At the r²SCAN level, the Mo<sub>W</sub>–H<sub>i</sub> complex in 2H-tungsten(IV) selenide (2H polytype, experimental lattice constants, charge state +1) (remark: such values missed their lab check, which had only other elements) shows an initial-state W 4f core-level binding energy shift relative to the pristine crystal for an atom 0.9 Å from the defect center of 0.70 eV, a mean Se 3d BE shift vs. defect-free bulk in the initial-state approximation (2 atoms 2.3 Å from the defect centre, lower-valued of 2 groups at this distance) of 0.41 eV, an average initial-state Se 3d core-level shift (CLS, binding-energy scale) from pristine bulk for 2 atoms in the shell 2.3 Å from the defect center, higher in value of the shell's 2 environments of 0.50 eV, a mean Se 3d BE shift vs. defect-free bulk in the initial-state approximation (2 atoms 3.3 Å from the defect centre, lower-valued of 2 groups at this distance) of 0.31 eV, an average initial-state Se 3d core-level shift (CLS, binding-energy scale) from pristine bulk for 2 atoms in the shell 3.3 Å from the defect center, higher in value of the shell's 2 environments of 0.49 eV and an initial-state W 4f core-level binding energy shift relative to the pristine crystal for an atom 3.4 Å from the defect center of 0.69 eV.
According to HSE06, the Al<sub>Si</sub>–Ge<sub>Si</sub> complex in 4H-carborundum (4H polytype, charge 0, spin 1/2, on the hexagonal site of Si and the hexagonal site of Si, about C1 symmetry, nucleus: Ge with 4 C at 1.95 to 1.98 Å, part of the defect, 4.84 Å from the atom with the most spin) (remark: probably depends on the cell's size; the isotropic part lacks core polarization) has a ⁷³Ge Fermi contact hyperfine interaction of 11.7 MHz and a ⁷³Ge axial hyperfine parameter b (defined by A∥ = a + 2b) of -1.86 MHz.
At the r²SCAN level, an O atom (bonded to 4 In; 2.78 Å from the defect) at an O vacancy (charge 0; the missing O was bonded to 3 In and 1 Zn; nearest metals In at 2.0 Å, In at 2.2 Å, In at 2.5 Å, Zn at 3.3 Å and In at 3.5 Å) in amorphous In-Zn-O with In:Zn = 5:1 (remark: such values missed their lab check; a learned potential made the glass; it may ionize in a larger cell) shows a ¹⁷O quadrupole coupling C_Q (eQV_zz/h) of -2.88 MHz and an asymmetry parameter of the nuclear quadrupole interaction of 0.50.
According to r2SCAN + a Boltzmann size-effect model, Nb<sub>3</sub>B<sub>4</sub> in Immm, #71 ((110)-oriented single crystal, current in the (110) plane at 90° to [1-10], completely diffuse boundary scattering at the surfaces) (remark: not checked against measurements; its bulk resistivity comes from a calculation that missed its lab check) has a resistivity of a 5 nm wide square wire at 295 K of 34.8 micro-ohm cm, a resistivity of a 10 nm wide square wire at 295 K of 23.0 micro-ohm cm and a resistivity of a 20 nm wide square wire at 295 K of 16.9 micro-ohm cm.
According to LAK on r2SCAN geometries, an O atom (bonded to 2 In and 2 Zn at 1.95 to 2.19 Å) in amorphous In-Zn oxide (In:Zn = 1:2) (defect-free, quenched sample 4) (remark: such values missed their lab check; a learned potential made the glass) has a ¹⁷O quadrupole coupling C_Q (eQV_zz/h) of 4.54 MHz.
According to HSE06, Ag<sub>Zr</sub> in m-zirconium(IV) oxide (-2 charge state, S = 1/2, symmetry close to C1) has an integrated spin density summed over all Ag sites of 0.53 electrons, an integrated spin density summed over all O sites of 0.46 electrons and an integrated spin density summed over all Zr sites of 0.01 electrons.
At the DD-PBE0 on HSE06 geometries level, the F<sub>O</sub>–V<sub>O</sub> complex in zirconium(IV) silicate in I4<sub>1</sub>/amd, #141 (charge 0, spin 1/2, about Cs symmetry, nucleus: O with 1 Si at 1.63 Å and 2 Zr at 2.14 to 2.29 Å, 5.11 Å from the atom with the most spin) (remark: this charge is never the stable one) shows an a<sub>iso</sub>(¹⁷O) of -8.98 MHz, a uniaxial hyperfine constant b of the oxygen-17 nucleus (A∥ = a + 2b) of -1.04 MHz, a ¹⁷O quadrupolar coupling constant C<sub>Q</sub> of -2.88 MHz and an atomic spin population (Voronoi partitioning) of 0.007 electrons.
According to rev-vdW-DF2, solid Fe(C20H28) (C20H28 has SMILES CC(C)(C)C([c-]1cccc1)C([c-]1cccc1)C(C)(C)C) (molecular crystal, space group C2, 3 formula units per primitive cell, an ordered model of a disordered crystal) has a mean distance between bonded iron and carbon atoms of 2.021 Å, an intermolecular d<sub>min</sub>(C···H) of 2.51 Å, a nearest H–H distance between neighbouring molecules of 2.19 Å, a nearest C–C distance between neighbouring molecules of 3.44 Å and an intermolecular d<sub>min</sub>(Fe···C) of 4.19 Å.
At the HSE06 ΔSCF on r2SCAN+rVV10 geometries level, a C atom (in C4H10AlO4; bonded to 3 H and O) of the adsorbed product of the step O-AlMe(OiPr)* + O3 → O-Al(OiPr)(OOOMe)* (earlier: AlMe2(OiPr) monomer binds at O-H and loses Me as CH4) on hydroxylated α-Al<sub>2</sub>O<sub>3</sub>(0001) termination with 15.3 μ-OH/nm² (adsorbed at a surface density of 0.73 × 10¹⁴ per cm²) (remark: not checked against measurements; the product may have lower forms) shows a C 1s XPS chemical shift vs. gas-phase DMAI (its C bonded to 3 H and Al) of 1.39 eV.
At the RPBE level, a Si dangling bond (backed by three Si) near the interface of HfO2 on Si(001) (0.7 Å into the Si from interface 2, the lower (001) face of Si against HfO2, total charge 0, reaction: Si• + H2S → Si-SH + H) (remark: one path at one site in one model; the released atom ends up bonded, not free; not checked against measurements) shows a final-state energy on the reaction path, measured from the unreacted neutral dangling bond and isolated H<sub>2</sub>S of 0.35 eV.
According to binary-encounter-Bethe (BEB) theory on G0W0 levels//ωB97X-D3(BJ), gaseous Mo(NMe2)2 (name: bis(dimethylamido)molybdenum) (remark: not checked against measurements) has a total electron ionization cross section at 50 eV of 23.8 Å², a total electron ionization cross section at 70 eV of 24.8 Å², a total electron ionization cross section at 100 eV of 23.9 Å², a total electron ionization cross section at 200 eV of 18.7 Å², a total electron ionization cross section at 500 eV of 10.9 Å² and a total electron ionization cross section at 1000 eV of 6.58 Å².
At the optB88-vdW//rev-vdW-DF2 level, the reaction AlCl2I* → AlCl2* + I* on Al/Cu-terminated θ-CuAl2(101) (remark: this method puts whole depositions too far uphill) shows a reaction energy relative to isolated adsorbed species, without coadsorbate interactions of -0.11 eV.
According to HISS, defect complex of an oxygen vacancy and an added nitrogen atom near the a-HfO<sub>2</sub>/a-InGaZn<sub>4</sub>O<sub>7</sub> heterointerface (in the amorphous InGaZn<sub>4</sub>O<sub>7</sub>, 6.7 Å away from interface 1) (remark: one site in one model; a lower structure may be missing; the defect moves or rebonds away from this site; includes a wider rearrangement of the stack; not checked against measurements) has an energy released on binding a free N atom, with the defect in charge state +2 both before and after of 1.29 eV.
At the RPBE//r2SCAN+rVV10 level, the reaction N-ZrCl2(NH2)* + NH3 → N-ZrCl(NH2)2* + HCl (co-reactant's ligand exchange; following N-H* + ZrCl4 → N-ZrCl3* + HCl and then N-ZrCl3* + NH3 → N-ZrCl2(NH2)* + HCl; the grafted Zr is bonded to one N and three NH2 of the surface) on β-Si3N4(0001) with 6.0 NH2 and 6.0 NH per nm² (1.50 nm² cell) (remark: not checked against measurements) shows a reactant adsorption energy (negative if bound) of -0.24 eV, a final-state energy with the by-product desorbed, referenced to the isolated reactants of 1.27 eV, a reaction energy ΔE<sub>r</sub> before product desorption, referenced to the separated reactants of -0.05 eV and a desorption energy of the gas-phase product of 1.32 eV.
According to PBE0-D3(BJ)/SMD//B3LYP-D4, the aqueous cleavage of the Si-O bond of Si(CH3)2(OH)-OSiH3 (a cluster model of a low-k organosilicate) by HF2⁻ with NH4⁺ (3 further explicit waters, etchant at 1 mol/L, its parts already together, associative path) (remark: this method missed its lab check; in ωB97M-V/SMD it lies below a neighboring minimum, so is no barrier from that side) has a G(TS2) − G(separated reactants) for Si–O bond breaking with H transfer at 25 °C of 70.0 kJ/mol.
According to r2SCAN with semicore states, a Ga atom (bonded to 4 O at 1.81 to 1.87 Å) in amorphous In-Ga-Zn oxide (In:Ga:Zn = 1:3:6) (defect-free, quenched sample 8) (remark: such values missed their lab check; a learned potential made the glass) has a quadrupole interaction constant C_Q of the ⁷¹Ga nucleus of 19.4 MHz.
According to one-shot HSE06 on r2SCAN+rVV10 orbitals and geometries, a free-standing (111) film of 6 cation layers cut from cubic (fluorite, Fm-3m) CeO2 (1×2 cell, bare, doped with 2 Y for Ce and 1 O vacancy per 102 Å² cell, dopants in the second cation layer) (remark: the same calculation in r2SCAN+rVV10 missed its lab check) has an energy change on moving Y from the middle of the film to this layer (negative if favorable) of -0.221 eV per Y.
According to r2SCAN with semicore states, an O atom (bonded to 1 In and 2 Ga at 1.85 to 2.08 Å) in amorphous In-Ga-Zn oxide (In:Ga:Zn = 1:4:1) (defect-free, quenched sample 3) (remark: such values missed their lab check; a learned potential made the glass) has a ¹⁷O quadrupole coupling C_Q (eQV_zz/h) of 4.16 MHz.
At the r2SCAN+rVV10//rev-vdW-DF2 level, the elementary step MoF<sub>6</sub>* → MoF<sub>5</sub>* + F* on Mo<sub>3</sub>Si(110) (Si termination) with N(CH<sub>3</sub>)<sub>2</sub> pre-adsorbed at 3.0 per nm² (surface cell area 1.35 nm²) (remark: the same calculation in rev-vdW-DF2 missed its lab check on clean surfaces' barriers; the layer rearranges into a higher form than its reference, and a lower one may exist) shows a reaction barrier measured from the adsorbed reactant of 0.57 eV and an E<sub>TS</sub>(covered) − E<sub>TS</sub>(clean), both relative to the gas phase of -0.39 eV.
At the PBEsol on r2SCAN geometries level, a single interstitial K atom in a-Mo<sub>2</sub>C (initially placed in the largest voids and relaxed, averaged over sites) (remark: not checked against measurements; a learned potential made the glass) shows an E<sub>sol</sub> vs. bulk K of 4.40 eV.
According to r²SCAN, Cu substituting for Al at the coincidence interface of NiAl(110) with N-terminated wurtzite AlN(000-1) (Al replaced by a solute atom 3.0 Å from the interface, coverage one solute per 0.93 nm², 8 and 11 surface cells matched, relative rotation 12.4°, AlN strained 3.7% and -2.7%) (remark: not checked against measurements; an idealized interface, with no sites tried inside the AlN) has an energy change on moving the solute from a substitutional site in bulk NiAl to the segregation site of -0.32 eV.
At the r2SCAN on HSE06 geometries level, Mn<sub>Hf</sub> in hafnium zirconate in Pc, #7 (polar orthorhombic phase, Hf and Zr in alternate (001) planes, charge -1, spin 2, about C1 symmetry, nucleus: O with 2 Zr at 1.97 to 2.09 Å and 1 Mn at 2.12 Å, 2.12 Å from the atom with the most spin) (remark: in a test radical the isotropic part was over 25% off the all-electron value) shows an a<sub>iso</sub>(¹⁷O) of -15.2 MHz and a uniaxial hyperfine constant b of the oxygen-17 nucleus (A∥ = a + 2b) of -2.74 MHz.
At the HSE06-D3(BJ)//r2SCAN+rVV10 level, the ligand transfer F* + BCl3 → Cl* + BFCl2, which hands Cl to a top Hf atom (originally bonded to 6 F; already with 2 Cl in place of as many F) on HfF<sub>4</sub>(100) surface (1.52 nm² surface cell) (remark: not checked against measurements; other bonds change too) shows an energy change of reaction, separated reactants to products after desorption of 0.23 eV, a ΔE from separated reactants to adsorbed products, prior to desorption of -0.36 eV and a product desorption energy of 0.59 eV.
At the r2SCAN + T-matrix and Boltzmann transport level, Co on Al's site in wurtzite AlN in P63mc (charge +1, 5 unpaired electrons, no free-carrier scattering, 1e20 defects/cm³, averaged over directions) (remark: this method missed its lab check on dopants that give free carriers; the defect's scattering is probably a little low; leaves out scattering by the defect's spin or reorientation) shows a phonon thermal conductivity at 300 K with defect-induced force-constant changes but no mass difference of 282 W/m·K.